First-principles data

Calculations on monoclinic RuCu2Zn8 (space group C2/m) with DFT (r2SCAN) yield an elastic constant (C44) of 85.9 GPa, an elastic constant (C55) of 32.2 GPa, an elastic constant (C66) of 89.1 GPa, an elastic constant (C15) of -2.0 GPa, an elastic constant (C25) of 7.4 GPa and an elastic constant (C35) of 7.1 GPa.
With DFT (r2SCAN), we obtain for orthorhombic Ti3Ir2Si3 (space group Cmcm) a nearest neighbours (Si–Si) of 2.31 Å, a nearest neighbours (Ir–Si) of 2.34 Å and a nearest neighbours (Ti–Si) of 2.58 Å.
With DFT (r2SCAN), we obtain for LaIr3Ga2 (space group P6/mmm) an electrons per atom (filled shells, Ga 4s) of 1.1, a band centre from the Fermi level (filled shells, Ga 4s) of -7.49 eV, an electrons per atom (filled shells, Ga 4p) of 2.2 and a band centre from the Fermi level (filled shells, Ga 4p) of -3.95 eV.
Calculations on Zr3TaRu4 (space group R-3m) with DFT (r2SCAN) yield a reflectance (450 nm) of 51 %, a reflectance (550 nm) of 50 %, a reflectance (633 nm) of 52 % and a reflectance (650 nm) of 53 %.
Calculations on monoclinic LiSH·H2O (space group C2/m) with r2SCAN+rVV10 yield an elastic constant (C44) of 5.6 GPa, an elastic constant (C55) of 12.7 GPa, an elastic constant (C66) of 16.3 GPa, an elastic constant (C15) of 10.0 GPa, an elastic constant (C25) of 5.6 GPa and an elastic constant (C35) of -5.1 GPa.
With DFT (r2SCAN), we obtain for monoclinic Ba8Ni2Au (space group C2/m) (remark: metallic, and in good metals electrons carry most of the heat) a bulk over shear modulus of 2.28, a longitudinal sound speed of 2.23 km/s, a transverse sound speed of 1.17 km/s, a mean sound speed of 1.31 km/s, a Debye temperature of 107 K and a minimum lattice thermal conductivity of 0.19 W/(m K).
Calculations on tetragonal SrMg2ZnSi (space group I4mm) with DFT (r2SCAN) yield a nearest neighbours (Zn–Si) of 2.46 Å, a nearest neighbours (Mg–Si) of 2.76 Å and a nearest neighbours (Sr–Si) of 3.34 Å.
Calculations on monoclinic Co2Ni5 (space group C2/c) with DFT (r2SCAN) yield a states at the Fermi level of 1.10 per eV per atom.
Calculations on monoclinic GeSeF (space group C2/m) with r2SCAN+rVV10 yield an elastic constant (C46) of -3.7 GPa.
With DFT (r2SCAN), we obtain for orthorhombic Sc3P2S (space group Immm) an elastic constant (C44) of 61.3 GPa, an elastic constant (C55) of 97.9 GPa and an elastic constant (C66) of 61.6 GPa.
With r2SCAN+U, we obtain for monoclinic Li2AlCrO4 (space group P2/m) a bulk over shear modulus of 1.45, a longitudinal sound speed of 8.54 km/s, a transverse sound speed of 5.12 km/s, a mean sound speed of 5.66 km/s, a Debye temperature of 830 K and a minimum lattice thermal conductivity of 2.5 W/(m K).
Calculations on triclinic Sb2Se (space group P1) with r2SCAN+rVV10 yield a mean electron mass of 0.27 m_e.
With DFT (r2SCAN), we obtain for tetragonal Mg2Ir2Si (space group P4/mbm) a unscreened plasma energy of free electrons of 4.79 eV, a least unscreened plasma energy over polarisations of 3.35 eV, a lowest plasmon of 14.33 eV, a sunlight absorbed by an opaque piece of 48 %, a daylight through a 10 nm film of 32 % and a width of hyperbolic range of 0.86 eV.
With DFT (r2SCAN), we obtain for rhombohedral HfTiCN (space group R3m) a states at the Fermi level of 0.30 per eV per atom.
With DFT (r2SCAN), we obtain for monoclinic YSnF7 (space group P2_1) a mean electron mass of 0.85 m_e.
Calculations on monoclinic AgBi2NbO6 (space group P2_1/c) with DFT (r2SCAN) yield a distance to the next valence band of 0.00 eV.